Computed values

crystal, symmetry, system, theory, remark, conduction band minimum below the vacuum level [eV]
MgAg2GeS4, I-4, "(100) surface, 11.3 Å film", HSE06, -, 4.4
tetragonal TaNaN2 (110) surface, #122, 11.3 Å film, LDA, -, 3.3
tetragonal PtCs4O4 (001) surface, #87, 8.8 Å film, r²SCAN, -, 2.4
tetragonal AlB2N2P (100) surface, #119, 5.9 Å film, r²SCAN, "doubtful: the cells may differ in a second way, such as a distortion that only some of them made, so their differences needn't come from the stated change", 3.7